First-principles data

Formula; Space group; Case; Theory; Result
orthorhombic K2CuAgHf2Se6; Amm2; -; SevenNet-0 (machine-learned potential); "isotropic shear modulus μ (Hill approximation) 12.86 GPa; aggregate Young's modulus Y (VRH) 33.47 GPa; Poisson's ratio (Voigt–Reuss–Hill average) 0.301; longitudinal sound velocity vl (polycrystalline) 2.767 km/s; shear sound speed (polycrystalline) 1.477 km/s; elastic-constant Debye temperature TD 167.2 K"
tetragonal Li3SbO4 (lithium orthoantimonate); I4/mmm; -; SevenNet-0 (machine-learned potential); "isotropic shear modulus μ (Hill approximation) 69.23 GPa; aggregate Young's modulus Y (VRH) 159.9 GPa; elastic modulus C11 226.2 GPa; elastic modulus C12 53.30 GPa; elastic modulus C13 38.33 GPa; elastic modulus C33 77.71 GPa"
rhombohedral Ag2TiCl6; R-3; in the Ag2ZrCl6 lattice; rev-vdW-DF2; "isotropic shear modulus μ (Hill approximation) 5.17 GPa; aggregate Young's modulus Y (VRH) 13.85 GPa; elastic modulus C11 20.04 GPa; elastic modulus C12 12.36 GPa; elastic modulus C13 8.65 GPa"
monoclinic Rb3VCO8; Cm; -; PET-MAD-S 1.6 (machine-learned potential); "isotropic shear modulus μ (Hill approximation) 12.23 GPa; aggregate Young's modulus Y (VRH) 32.23 GPa; Poisson's ratio (Voigt–Reuss–Hill average) 0.318; longitudinal sound velocity vl (polycrystalline) 3.641 km/s; shear sound speed (polycrystalline) 1.883 km/s; elastic-constant Debye temperature TD 246.2 K"
Ti3ZrO; Pm-3m; -; MACE-MPA-0 (machine-learned potential); "isotropic shear modulus μ (Hill approximation) 46.62 GPa; aggregate Young's modulus Y (VRH) 125.0 GPa; elastic modulus C11 165.0 GPa; elastic modulus C12 114.2 GPa; elastic modulus C44 69.96 GPa; Poisson's ratio (Voigt–Reuss–Hill average) 0.341"
trigonal Al4TeSe2S; P3m1; -; SevenNet-l3i5+D3(BJ) (machine-learned potential); "isotropic shear modulus μ (Hill approximation) 11.84 GPa; aggregate Young's modulus Y (VRH) 30.29 GPa; elastic modulus C11 70.05 GPa; elastic modulus C12 24.18 GPa; elastic modulus C13 8.84 GPa; elastic modulus C33 21.49 GPa"
rhombohedral Zr2Ru3Ni; R-3m; -; SevenNet-l3i5 (machine-learned potential); "isotropic shear modulus μ (Hill approximation) 28.97 GPa; aggregate Young's modulus Y (VRH) 82.70 GPa; elastic modulus C11 244.0 GPa; elastic modulus C12 182.5 GPa; elastic modulus C13 163.7 GPa; elastic modulus C33 209.4 GPa"
KSbTe2; R3m; on the lattice of RbSbTe2; DFT (PBEsol); "isotropic shear modulus μ (Hill approximation) 13.26 GPa; aggregate Young's modulus Y (VRH) 33.32 GPa; elastic modulus C11 43.74 GPa; elastic modulus C12 13.99 GPa; elastic modulus C13 12.38 GPa"
trigonal TiV3Sn2Ge2; P3m1; -; PET-OMat-S (machine-learned potential); "isotropic shear modulus μ (Hill approximation) 44.90 GPa; aggregate Young's modulus Y (VRH) 118.3 GPa; elastic modulus C11 131.0 GPa; elastic modulus C12 85.25 GPa; elastic modulus C13 98.32 GPa; elastic modulus C33 156.3 GPa"
Ni4AgGa; Cmmm; -; hybrid DFT (HSE06); "isotropic shear modulus μ (Hill approximation) 48.38 GPa; aggregate Young's modulus Y (VRH) 132.6 GPa; Poisson's ratio (Voigt–Reuss–Hill average) 0.370; longitudinal sound velocity vl (polycrystalline) 4.988 km/s; shear sound speed (polycrystalline) 2.263 km/s; elastic-constant Debye temperature TD 331.0 K"
InSnCrF6; P3; -; rVV10; "isotropic shear modulus μ (Hill approximation) 11.98 GPa; aggregate Young's modulus Y (VRH) 30.55 GPa; elastic modulus C11 57.21 GPa; elastic modulus C12 33.63 GPa; elastic modulus C13 12.40 GPa; elastic modulus C33 18.42 GPa"
orthorhombic ZnSiBiSb; I2_12_12_1; -; DFT (PBEsol); "isotropic shear modulus μ (Hill approximation) 25.17 GPa; aggregate Young's modulus Y (VRH) 64.80 GPa; Poisson's ratio (Voigt–Reuss–Hill average) 0.287; longitudinal sound velocity vl (polycrystalline) 3.701 km/s; shear sound speed (polycrystalline) 2.022 km/s; elastic-constant Debye temperature TD 219.5 K"